DD-PBE0 on HSE06 geometries predicts that F_O-N_O in A-La2O3 (charge -1, spin 1/2, on the O site with 6 La at a mean 2.73 Å and the O site with 4 La at a mean 2.39 Å, about Cs symmetry, nucleus: La with 1 N at 2.30 Å and 6 O at 2.38 to 2.83 Å, 6.69 Å from the atom with the most spin) (remark: hardly checked against measurements for such a metal; this charge is never the stable one; the defect's images may have set the spin's place; the orbital term is left out, and may be large; the isotropic part lacks core polarization) has a ¹³⁹La isotropic hyperfine coupling constant of 31.3 MHz and a lanthanum-139 axial hyperfine parameter b (with A∥ = a + 2b) of -0.64 MHz.